DFT results

r2SCAN+U predicts that orthorhombic Cu2 F6 Ga1 [Pnnm] has a Cu magnetic moment of 0.43 μ_B.
r²SCAN predicts that orthorhombic As1 Rh2 Sn1 [Pmn2₁] has an ε_1 at 633 nm of 7.5 and an Im(ε) at 633 nm of 21.
r2SCAN+U gives tetragonal Na2 O7 Sr1 U2 [I4/mmm] an electron density-of-states effective mass of 15 m_0, a N_c at 300 K of 1.5e+21 cm^-3, a separation between the lowest conduction band and the next one of the same spin of 0.00 eV, a hole density-of-states effective mass of 34 m_0, a 300 K effective density of valence-band states N_V of 4.9e+21 cm^-3 and a spacing between the uppermost valence band and the next one of like spin of 0.00 eV.
r2SCAN+rVV10 gives triclinic Cl2 F5 Tc1 [P1̄] a hole effective mass at 11° from [11̄1̄] of 3.4 m_0, a hole effective mass at 8° from [011̄] of 6.4 m_0 and a m_h* (8° from a) of 27 m_0.